Relaxed structures from a DFT study of the reaction CH3CH2I* → CH2CH2I* + H* on Mo(110) precovered with 10.7 O per nm²

They can include metastable forms and reference structures, such as a clean host or a free molecule. Learned potentials proposed many of the starting structures, and made any amorphous part.

A slab (Mo64O12), relaxed in rev-vdW-DF2 with the first 32 atoms held:
76
Lattice="10.9074 0 0 -3.6358 10.2836 0 0 0 25" pbc="T T F"
Mo 0 0 6
Mo 2.727 0 6
Mo 5.454 0 6
Mo 8.181 0 6
Mo -0.909 2.571 6
Mo 1.818 2.571 6
Mo 4.545 2.571 6
Mo 7.272 2.571 6
Mo -1.818 5.142 6
Mo 0.909 5.142 6
Mo 3.636 5.142 6
Mo 6.363 5.142 6
Mo -2.727 7.713 6
Mo 0 7.713 6
Mo 2.727 7.713 6
Mo 5.454 7.713 6
Mo 0.909 1.285 8.226
Mo 3.636 1.285 8.226
Mo 6.363 1.285 8.226
Mo 9.089 1.285 8.226
Mo 0 3.856 8.226
Mo 2.727 3.856 8.226
Mo 5.454 3.856 8.226
Mo 8.181 3.856 8.226
Mo -0.909 6.427 8.226
Mo 1.818 6.427 8.226
Mo 4.545 6.427 8.226
Mo 7.272 6.427 8.226
Mo -1.818 8.998 8.226
Mo 0.909 8.998 8.226
Mo 3.636 8.998 8.226
Mo 6.363 8.998 8.226
Mo -0.867 2.556 10.429
Mo 7.278 2.573 10.448
Mo 0.926 5.119 10.449
Mo 9.082 5.137 10.446
Mo 1.84 2.551 10.458
Mo 4.541 2.571 10.47
Mo 3.675 5.105 10.474
Mo 6.383 5.12 10.47
Mo -2.715 7.698 10.483
Mo 0.011 7.697 10.464
Mo 2.758 7.689 10.495
Mo 5.501 7.69 10.488
Mo -3.613 10.277 10.479
Mo -0.908 10.282 10.477
Mo 1.827 10.27 10.481
Mo 4.568 10.279 10.481
Mo 6.352 1.2 12.64
Mo 8.275 3.787 12.555
Mo -0.004 3.874 12.573
Mo -0.74 6.429 12.629
Mo 1.949 6.419 12.649
Mo 3.633 1.214 12.72
Mo 9.042 1.233 12.67
Mo 2.736 3.844 12.724
Mo 4.72 6.372 12.706
Mo 3.74 8.896 12.734
Mo 6.463 8.934 12.719
Mo -1.71 8.989 12.721
Mo 0.988 8.965 12.741
Mo 0.862 1.28 12.75
Mo 5.514 3.678 12.793
Mo 7.44 6.388 12.8
O 6.926 4.716 13.818
O 3.272 5.487 13.843
O 2.204 0.341 13.922
O 4.994 0.326 13.897
O 7.657 0.308 13.859
O 10.35 0.34 13.886
O 4.09 2.886 13.902
O 1.23 3.002 13.853
O -0.406 7.965 13.889
O 2.301 7.991 13.896
O 5.07 7.964 13.911
O 7.807 7.971 13.908
